DFT results

Crystal  Method  Remark  Result  measured
AgBr(110)/Ge(110) interface, coincidence cell 2  r2SCAN+rVV10  -  work of interfacial separation 1.10 J/m²; shortest distance across the interface 2.49 angstrom; dipole-induced potential shift at the interface 0.347 eV  -
InP(110)/Ca2PI(10-14) interface  r2SCAN+rVV10  -  work of interfacial separation 0.830 J/m²; shortest distance across the interface 2.71 angstrom; dipole-induced potential shift at the interface 1.58 eV  -
P-43m Cu3TaS4(110) on Fm-3m BaF2(110)  r2SCAN+rVV10  -  work of interfacial separation 0.592 J/m²; shortest distance across the interface 1.93 angstrom; dipole-induced potential shift at the interface 1.74 eV  -
Pd2Si(11-21)/Ti5Te4(110) interface  r2SCAN+rVV10  -  work of interfacial separation 1.34 J/m²; shortest distance across the interface 2.50 angstrom; contact potential 1.31 eV  -
Cu3Au(111) on B2O3(01−11) (trigonal boria structure)  r2SCAN+rVV10  this method failed a lab check: a work of adhesion's change between two substrates  work of separation (WoS) 0.350 J/m²; metal–substrate work of adhesion Wa (not exceeding 2σ_metal) 0.354 J/m²; angle of contact 141 degrees  -
Fm-3m SrCl2(111) on P63/mmc WSe2(0001)  r2SCAN+rVV10  -  work of interfacial separation 0.200 J/m²; shortest distance across the interface 3.43 angstrom; dipole-induced potential shift at the interface 0.0913 eV  -
Cmc21 Rb2S3(110) on Fd-3m Si(100), fit 2  r2SCAN+rVV10  -  work of interfacial separation 0.793 J/m²; shortest distance across the interface 2.17 angstrom; dipole-induced potential shift at the interface -1.79 eV  -
Cu(111)/CaCl2(100) interface  r2SCAN+rVV10  this method failed a lab check: work of separation  work of interfacial separation 0.432 J/m²  -
Ag(110)/HoAuSn(110) interface, coincidence cell 2  r2SCAN+rVV10  this method failed a lab check: work of separation  work of interfacial separation 1.94 J/m²  -
V3B4(001)/SrMg(100) interface  r2SCAN+rVV10  -  work of interfacial separation 2.52 J/m²; shortest distance across the interface 2.50 angstrom; contact potential 0.719 eV  -
Rb2HgO2(110)/TiO2(100) [P42/mnm] interface, coincidence cell 2  r2SCAN+rVV10  -  work of interfacial separation 0.317 J/m²; shortest distance across the interface 3.11 angstrom; dipole-induced potential shift at the interface -1.25 eV  -
RuSi(100)/Si(111) interface, coincidence cell 2  r2SCAN+rVV10  -  work of interfacial separation 3.28 J/m²; shortest distance across the interface 2.30 angstrom; dipole-induced potential shift at the interface 0.128 eV  -
Al(100)/PtTe(0001) interface  r2SCAN+rVV10  -  work of interfacial separation 0.811 J/m²; shortest distance across the interface 2.76 angstrom; contact potential -0.361 eV  -
Fd-3m Ge(100) on P-62m SrP(10-10)  r2SCAN+rVV10  -  work of interfacial separation 1.65 J/m²; shortest distance across the interface 2.36 angstrom; dipole-induced potential shift at the interface 1.90 eV  -
Pt(111)/YN(100) interface  r2SCAN+rVV10  this method failed a lab check: work of separation  work of interfacial separation 2.36 J/m²  -
Pmmn RuB2(110) on P4mm PbTiO3(100)  r2SCAN+rVV10  this method failed a lab check: work of separation  work of interfacial separation 1.66 J/m²  -
Ni2Si(001)/MoO3(100) interface  r2SCAN+rVV10  this method failed a lab check: work of separation  work of interfacial separation 1.55 J/m²  -
AlN(10-10)/RuGe(100) interface  r2SCAN+rVV10  -  work of interfacial separation 2.11 J/m²; shortest distance across the interface 2.11 angstrom; dipole-induced potential shift at the interface -0.554 eV  -
Al(111)/Nb2Se9(010) interface, coincidence cell 2  r2SCAN+rVV10  this method failed a lab check: work of separation  work of interfacial separation 0.987 J/m²  -
CoF2(110)/TaON(11-1) interface  r2SCAN+rVV10  -  work of interfacial separation 1.96 J/m²; shortest distance across the interface 1.96 angstrom; dipole-induced potential shift at the interface 0.640 eV  -
Cu(100)/CaTe(100) interface  r2SCAN+rVV10  this method failed a lab check: work of separation  work of interfacial separation 1.12 J/m²  -
NaCl(100)/NaInS2(10-14) interface  r2SCAN+rVV10  -  work of interfacial separation 0.595 J/m²; shortest distance across the interface 2.78 angstrom; dipole-induced potential shift at the interface -0.425 eV  -
K(100)/Ba2PdF6(100) interface  r2SCAN+rVV10  this method failed a lab check: work of separation  work of interfacial separation 2.39 J/m²  -
Cu(111) bonded to TiC(001)  r2SCAN+rVV10  -  work of separation (WoS) 2.50 J/m²; metal–substrate work of adhesion Wa (not exceeding 2σ_metal) 2.50 J/m²; angle of contact 69.5 degrees; interlayer distance at the interface 2.07 angstrom  Cu on TiC: work of adhesion 0.723 J/m² (ceramic, 1373 K, liquid Cu, after 180 min, literature surface tension, sessile drop contact angle)
cubic La(110)/TiN(100) interface, coincidence cell 2  r2SCAN+rVV10  -  work of interfacial separation 1.76 J/m²; shortest distance across the interface 2.50 angstrom; contact potential 0.0486 eV  -
Ag(100)/Hf2Ge(211) interface, coincidence cell 2  r2SCAN+rVV10  -  work of interfacial separation 2.46 J/m²; shortest distance across the interface 2.44 angstrom; contact potential 0.0230 eV  -
I4/mmm TiGa3(112) on Pm-3m SmRh(110)  r2SCAN+rVV10  -  work of interfacial separation 2.54 J/m²; shortest distance across the interface 2.52 angstrom; contact potential 0.783 eV  -
LiF(100)/MoSe2(0001) interface  r2SCAN+rVV10  -  work of interfacial separation 0.297 J/m²; shortest distance across the interface 3.07 angstrom; dipole-induced potential shift at the interface -0.379 eV  -
Cu(111) bonded to quartz-structured GeO2(0001)  r2SCAN+rVV10  this method failed a lab check: a work of adhesion's change between two substrates  work of separation (WoS) 0.410 J/m²; metal–substrate work of adhesion Wa (not exceeding 2σ_metal) 0.405 J/m²; angle of contact 141 degrees  -
TiN(100)/SnNb2O6(001) interface  r2SCAN+rVV10  this method failed a lab check: work of separation  work of interfacial separation 1.07 J/m²  -
La2Zr2O7(110)/Ca2Ta2O7(110) interface  r2SCAN+rVV10  -  work of interfacial separation 3.10 J/m²; shortest distance across the interface 1.96 angstrom; dipole-induced potential shift at the interface -1.04 eV  -
Ta2C(0001)/Si2N2O(110) interface  r2SCAN+rVV10  this method failed a lab check: work of separation  work of interfacial separation 2.79 J/m²  -